DFT results

According to RPBE, a two-dimensional (2D) nanosheet of Sn2Ge2Te3Se (remark: doubtful: it includes the strain energy of another functional's geometry) has an enthalpy of mixing from the two-dimensional end members SnGeSe2 and SnGeTe2 of the same structure type of 8.594 meV/atom.